Simulation summary

According to DFT (r2SCAN), Cr2S3 (Pnma, no. 62) has a computed band gap E_g of 0.75 eV. Measurements on Cr2S3 (phase not stated) find a band gap of 0.9 eV.
At the DFT (r2SCAN) level, MnFe2SiN4 (P222_1, no. 17) shows a D_calc of 4.88 g/cm³, a decomposition energy ΔE_d (compound minus competing phases) of 41 meV/atom, a cohesion energy of 5.10 eV per atom and a DOS at E_F of 0.10 per eV per atom.
At the DFT (r2SCAN) level, Ca3AlN3 (Cmcm, no. 63) (no spin) shows a shear modulus G of 47 GPa and an E-modulus of 121 GPa.
According to DFT (r2SCAN), MgV8O9 (Pmmn) has a D_calc of 5.46 g/cm³ and a cohesion energy of 5.89 eV per atom.